Computed values

| formula | symmetry | system | theory | remark | result |
|---|---|---|---|---|---|
| Ge3 Ti5 | P6_3/mcm | uniaxially strained by +3% along [0001] | PBEsol | - | avg. transverse strain εT -0.402 % |
| Mn3Ga | P21/m | +1% biaxial strain in the (010) plane, other dimensions held | PBE | - | E_strained − E_unstrained 2.394 meV atom⁻¹; average of the two in-plane principal stresses (tension taken as positive) 3.321 GPa |
| Ir1 Si2 | Fm-3m | - | r²SCAN | - | lowest optical-branch frequency at the BZ center (negative for an imaginary mode) 271.2 cm⁻¹ |
| CuPt-ordered Ga2PAs | R3m | biaxially strained by +2.25% in the (0001) plane | PBE | without LO-TO splitting | highest phonon wavenumber at q = 0 (without LO–TO splitting) 332 cm⁻¹ |